Computed values

surface obtained by adding 13.5 F atoms per nm² to pristine Si(100) with tilted dimers in p(2×2) order, one impact of a neutral 75 eV Ar atom, 0° incidence, aimed 0.1 Å from the midpoint of the widest opening between the uppermost atoms, line of flight 1.44 Å from a F atom lying 0.5 Å beneath the top and 0.89 Å from a Si atom lying 3.5 Å beneath the top, T_slab = 0 K, depths below the topmost host atom (negative above) / r²SCAN molecular dynamics (remark: one trajectory, not a mean) / E_kin,proj(t = 21.5 fs): 65.69 eV / E_kin,proj(t = 25.1 fs): 62.68 eV / E_kin,proj(t = 32 fs): 19.44 eV / E_kin,proj(t = 49.4 fs): 3.48 eV / E_kin,proj(t = 166.3 fs): 0.94 eV / E_kin,proj(t = 343.3 fs): 0.12 eV